Calculated properties

hydroxylated α-cristobalite SiO2(101) with 4.9 single silanols per nm², reaction O-H* + Mn(MeCp)(CO)3 → O-Mn(CO)3* + MeCpH (first ligand exchange), 1.63 nm² slab cell
functional: HSE06-D3(BJ)//r²SCAN+rVV10
remark: r2SCAN+rVV10 missed its lab check on barriers; a higher saddle may lie on the way
transition-state energy relative to the adsorbed state: 2.19 eV
energy of the transition state above the separated reactants: 1.37 eV
backward barrier from the adsorbed products: 0.34 eV
overall energy barrier including desorption (largest rise from any state to a later one): 2.45 eV